First-principles data

According to r2SCAN, an O atom (bonded to 3 In and 1 Zn; 3.46 Å from the defect) at an O vacancy with one H 3.3 Å away (charge -1; as H on metal; the missing O was bonded to 3 In and 1 Zn; the metals nearest to the vacant site are In at 1.8 Å, In at 1.9 Å, In at 2.0 Å, In at 3.4 Å and In at 3.5 Å) in amorphous InZnO_x (In/Zn = 2/1) (remark: not checked against measurements; a learned potential made the glass; metals trap two of the electrons, and in HSE06 such forms are almost never as stable as charge +1; without the cell's charged background, about 0.2 eV higher per unit of positive charge; with the core hole its sign may differ) has an initial-state O 1s core-level binding energy shift relative to the O average in the defect-free film of -0.23 eV and an O 1s binding energy shift in the initial-state approximation, relative to the same atom without the defect of 0.07 eV. At the r2SCAN level, an O atom (bonded to 3 In and 1 Zn; 3.12 Å from the defect) at interstitial H (charge +1; as a hydroxyl; nearest metals Zn at 2.5 Å, In at 2.6 Å, Zn at 2.7 Å, Ga at 2.9 Å and Zn at 2.9 Å) in a-InGaZnO (In:Ga:Zn = 2:1:1) (remark: not checked against measurements; a learned potential made the glass; includes a lasting rearrangement of the glass; without the cell's charged background, about 0.2 eV higher per unit of positive charge; with the core hole its sign may differ) shows an initial-state O 1s core-level binding energy shift relative to the O average in the defect-free film of 0.15 eV and an O 1s binding energy shift in the initial-state approximation, relative to the same atom without the defect of 0.16 eV. At the r2SCAN level, an O atom (bonded to 4 Zn; 3.55 Å from the defect) at an O vacancy (charge 0; the missing O was bonded to 2 In and 2 Zn; nearest metals In at 1.7 Å, Zn at 1.9 Å, Zn at 2.1 Å, In at 2.9 Å and Zn at 3.2 Å) in amorphous InZnO_x (In/Zn = 1/5) (remark: not checked against measurements; a learned potential made the glass; it may ionize in a larger cell; with the core hole its sign may differ) shows an initial-state O 1s core-level binding energy shift relative to the O average in the defect-free film of 0.19 eV and an O 1s binding energy shift in the initial-state approximation, relative to the same atom without the defect of 0.11 eV. At the r2SCAN level, an O atom (bonded to 3 In and 1 Zn; 3.54 Å from the defect) at an O vacancy holding two H (charge 0; as two H on metals; the missing O was bonded to 3 In; nearest metals In at 2.0 Å, In at 2.1 Å, In at 2.2 Å, In at 3.3 Å and Zn at 3.3 Å) in amorphous InZnO_x (In/Zn = 5/1) (remark: not checked against measurements; a learned potential made the glass; with the core hole its sign may differ) shows an initial-state O 1s core-level binding energy shift relative to the O average in the defect-free film of 0.14 eV and an O 1s binding energy shift in the initial-state approximation, relative to the same atom without the defect of -0.46 eV. According to r2SCAN, an O atom (bonded to 4 In; 2.61 Å from the defect) at an O vacancy with one H 2.3 Å away (charge -1; as H on metal; the missing O was bonded to 3 In and 1 Ga; the metals nearest to the vacant site are Ga at 1.8 Å, In at 2.1 Å, In at 2.3 Å, In at 2.7 Å and Zn at 3.0 Å) in a-InGaZnO (In:Ga:Zn = 3:1:2) (remark: not checked against measurements; a learned potential made the glass; the structure isn't a minimum in HSE06; it may ionize in a larger cell; metals trap two of the electrons, and in HSE06 such forms are almost never as stable as charge +1; without the cell's charged background, about 0.2 eV higher per unit of positive charge; with the core hole its sign may differ) has an initial-state O 1s core-level binding energy shift relative to the O average in the defect-free film of -0.32 eV and an O 1s binding energy shift in the initial-state approximation, relative to the same atom without the defect of -0.29 eV. According to r2SCAN, an O atom (bonded to 1 In and 2 Ga; to 2 In and 2 Ga without the defect; 3.38 Å from the defect) at an O vacancy holding one H (charge +1; as H on metal; the missing O was bonded to 1 In and 2 Ga; nearest metals Ga at 1.8 Å, Ga at 2.2 Å, In at 3.3 Å, In at 3.4 Å and Ga at 3.5 Å) in a-InGaZnO (In:Ga:Zn = 1:2:1) (remark: not checked against measurements; a learned potential made the glass; without the cell's charged background, about 0.2 eV higher per unit of positive charge; with the core hole its sign may differ) has an initial-state O 1s core-level binding energy shift relative to the O average in the defect-free film of 0.51 eV and an O 1s binding energy shift in the initial-state approximation, relative to the same atom without the defect of -0.16 eV. At the r2SCAN level, an O atom (bonded to 1 In and 2 Ga; 3.99 Å from the defect) at an O vacancy holding two H (charge +2; as one H on metal and a hydroxyl; the missing O was bonded to 3 Ga; nearest metals Ga at 1.5 Å, Zn at 2.9 Å, Ga at 3.0 Å, Ga at 3.0 Å and Ga at 3.0 Å) in a-InGaZnO (In:Ga:Zn = 1:4:1) (remark: not checked against measurements; a learned potential made the glass; includes a lasting rearrangement of the glass; without the cell's charged background, about 0.2 eV higher per unit of positive charge; with the core hole its sign may differ) shows an initial-state O 1s core-level binding energy shift relative to the O average in the defect-free film of -0.05 eV and an O 1s binding energy shift in the initial-state approximation, relative to the same atom without the defect of 0.05 eV. At the r2SCAN level, an O vacancy (charge 0) in amorphous In-Ga oxide (In:Ga = 1:5) (remark: not checked against measurements; a learned potential made the glass; with the core hole its sign may differ; some sites include a lasting rearrangement of the glass) shows a defect-induced change in the average initial-state 1s binding energy of the same oxygen atoms within 4 Å of the defect (mean across 32 sites) of -0.01 eV, an initial-state O 1s binding energy shift (averaged over O atoms within 4 Å of the defect, relative to the same atoms in the defect-free structure, minimum of 32 sites) of -0.18 eV, a maximum over 32 defect sites of the mean initial-state O 1s core-level binding-energy shift of O atoms within 4 Å of the defect, relative to the same atoms without the defect of 0.18 eV and a 1σ of ΔE_B(O 1s, initial state) over 32 sites, each averaged over O within 4 Å of the defect, referenced to those atoms without the defect of 0.09 eV. At the r2SCAN level, an O atom (bonded to 2 In and 3 Zn; to 2 In and 2 Zn without the defect; 3.58 Å from the defect) at interstitial H (charge -1; as H on metal; nearest metals Zn at 1.7 Å, In at 1.8 Å, Zn at 2.8 Å, Ga at 3.1 Å and In at 3.2 Å) in amorphous In-Ga-Zn oxide (In:Ga:Zn = 3:1:1) (remark: not checked against measurements; a learned potential made the glass; usually not the lowest form at this charge; without the cell's charged background, about 0.2 eV higher per unit of positive charge; with the core hole its sign may differ) shows an initial-state O 1s core-level binding energy shift relative to the O average in the defect-free film of -0.53 eV and an O 1s binding energy shift in the initial-state approximation, relative to the same atom without the defect of 0.35 eV. According to r2SCAN, an O atom (bonded to 4 In; 2.75 Å from the defect) at an O vacancy holding one H (charge +1; as H on metal; the missing O was bonded to 1 In and 2 Ga; nearest metals Ga at 1.6 Å, In at 2.5 Å, Ga at 2.8 Å, Ga at 2.8 Å and In at 3.2 Å) in amorphous In-Ga-Zn oxide (In:Ga:Zn = 2:3:1) (remark: not checked against measurements; a learned potential made the glass; includes a lasting rearrangement of the glass; without the cell's charged background, about 0.2 eV higher per unit of positive charge; with the core hole its sign may differ) has an initial-state O 1s core-level binding energy shift relative to the O average in the defect-free film of 0.39 eV and an O 1s binding energy shift in the initial-state approximation, relative to the same atom without the defect of 0.02 eV. According to r2SCAN, an O atom (bonded to 2 In and 1 Ga; 2.89 Å from the defect) at interstitial H (charge -1; as H on metal; nearest metals Ga at 1.7 Å, In at 1.9 Å, Ga at 3.1 Å, Ga at 3.2 Å and In at 3.2 Å) in amorphous InGaO_x (In/Ga = 1/2) (remark: not checked against measurements; a learned potential made the glass; usually not the lowest form at this charge; includes a lasting rearrangement of the glass; without the cell's charged background, about 0.2 eV higher per unit of positive charge; with the core hole its sign may differ) has an initial-state O 1s core-level binding energy shift relative to the O average in the defect-free film of -0.77 eV and an O 1s binding energy shift in the initial-state approximation, relative to the same atom without the defect of -0.04 eV. According to r2SCAN, an O atom (bonded to 2 Ga and 2 Zn; 3.99 Å from the defect) at interstitial H (charge +1; as a hydroxyl; nearest metals Zn at 2.3 Å, Ga at 2.3 Å, Zn at 2.8 Å, Ga at 2.9 Å and Ga at 3.0 Å) in a-InGaZnO (In:Ga:Zn = 1:3:2) (remark: not checked against measurements; a learned potential made the glass; includes a lasting rearrangement of the glass; without the cell's charged background, about 0.2 eV higher per unit of positive charge; with the core hole its sign may differ) has an initial-state O 1s core-level binding energy shift relative to the O average in the defect-free film of 0.73 eV and an O 1s binding energy shift in the initial-state approximation, relative to the same atom without the defect of 0.10 eV.